DFT results

Q: What does r²SCAN+rVV10 give for Y4CI5 in C2/m?
A: The spin polarization of the current (negative for minority spin) is 0.0 %, the root-mean-square band velocity at EF is 2.54 10⁵ m/s, the minimum directional plasma frequency is 0.43 eV, the resistivity × mean free path (ρλ) is 56.8 10⁻¹⁶ Ω m², the ρ × λ (best axis) is 26.9 10⁻¹⁶ Ω m² and the resistivity–mean free path product along the least favorable axis is 406.1 10⁻¹⁶ Ω m².

Q: What does r²SCAN+rVV10 give for rhombohedral PTe2Zr2 in R-3m?
A: The spin polarization of the current (negative for minority spin) is 0.0 %, the root-mean-square band velocity at EF is 6.21 10⁵ m/s, the minimum directional plasma frequency is 1.93 eV, the resistivity × mean free path (ρλ) is 23.5 10⁻¹⁶ Ω m², the ρ × λ (best axis) is 17.2 10⁻¹⁶ Ω m² and the resistivity–mean free path product along the least favorable axis is 86.2 10⁻¹⁶ Ω m².

Q: What does r2SCAN give for Lu3Sc3Ru2 in C2?
A: The spin polarization of the current (negative for minority spin) is -16 %, the minimum directional plasma frequency is 1.43 eV, the free-carrier plasma frequency along the direction where it is highest is 1.99 eV, the resistivity × mean free path (ρλ) is 35.5 10⁻¹⁶ Ω m², the ρ × λ (best axis) is 26.1 10⁻¹⁶ Ω m² and the resistivity–mean free path product along the least favorable axis is 44.6 10⁻¹⁶ Ω m².

Task: estimate the r2SCAN result for orthorhombic GeLiNiRu in Pnma.
Answer: spin polarization of the current (negative for minority spin) 0.0 %, minimum directional plasma frequency 4.27 eV, free-carrier plasma frequency along the direction where it is highest 4.76 eV, resistivity × mean free path (ρλ) 13.1 10⁻¹⁶ Ω m², ρ × λ (best axis) 12.1 10⁻¹⁶ Ω m² and resistivity–mean free path product along the least favorable axis 13.7 10⁻¹⁶ Ω m²

Task: estimate the r2SCAN result for orthorhombic CaPtSn in Pnma.
Answer: spin polarization of the current (negative for minority spin) 0.0 % and plasma frequency anisotropy ωp,max/ωp,min 1.41

Q: What does r2SCAN give for Pd2InSb in Fm-3m?
A: The spin polarization of the current (negative for minority spin) is 0.0 %, the minimum directional plasma frequency is 5.73 eV, the free-carrier plasma frequency along the direction where it is highest is 5.73 eV, the resistivity × mean free path (ρλ) is 11.6 10⁻¹⁶ Ω m², the ρ × λ (best axis) is 11.6 10⁻¹⁶ Ω m² and the resistivity–mean free path product along the least favorable axis is 11.6 10⁻¹⁶ Ω m².

Q: What does r2SCAN give for Ir2MnGa in Fm-3m?
A: The spin polarization of the current (negative for minority spin) is 0.0 %, the minimum directional plasma frequency is 4.51 eV, the free-carrier plasma frequency along the direction where it is highest is 4.51 eV, the resistivity × mean free path (ρλ) is 12.8 10⁻¹⁶ Ω m², the ρ × λ (best axis) is 12.8 10⁻¹⁶ Ω m² and the resistivity–mean free path product along the least favorable axis is 12.8 10⁻¹⁶ Ω m².

Task: estimate the r2SCAN result for rhombohedral LaP2Th in R-3m.
Answer: spin polarization of the current (negative for minority spin) 0.0 %